Computed values

gaseous AlMe2(NSi2H6), name: (disilylamido)dimethylaluminium by ωB97X-D3(BJ) → zero-point energy 3.531 eV
non-crystalline In–Ga–Zn oxide with [In]:[Ga]:[Zn] = 1:3:6, Ga atom (bonded to 4 O; to 5 O without the defect; 2.60 Å from the defect) at an O vacancy (charge 0; the missing O was bonded to 1 Ga and 3 Zn; nearest metals Zn at 1.5 Å, Zn at 1.6 Å, Zn at 1.9 Å, Ga at 2.6 Å and Zn at 3.1 Å) by DFT-r2SCAN (remark: such values missed their lab check; a learned potential made the glass; includes a lasting rearrangement of the glass) → quadrupole coupling C_Q of ⁷¹Ga 26.3 MHz, field-gradient asymmetry η 0.07
O interstitial in amorphous In-Zn-O (In:Zn = 1:3), at a site where it rests at charge 0 as a peroxide ion, with O bonded to Zn at 2.07 Å, In at 2.28 Å, In at 2.41 Å, and O bonded to Zn at 2.05 Å, Zn at 2.10 Å, In at 2.22 Å, Fermi level at the conduction band minimum, against ½O2 by DFT-HSE06 (remark: a learned potential made the glass; not checked against measurements, and a related check on crystals missed; a single hole may be bound too weakly; one site in one model) → formation energy (charge -1) 0.23 eV
gas-phase reaction [SrF2]2 → 2 SrF2 by a collision-limit estimate on CCSD(T)//PBE0-D3(BJ) (remark: not checked against measurements) → log10 of an upper bound on the high-pressure rate constant in s⁻¹ (200 °C) -13.6, log10 of an upper bound on the high-pressure rate constant in s⁻¹ (300 °C) -8.0, log10 of an upper bound on the high-pressure rate constant in s⁻¹ (400 °C) -4.2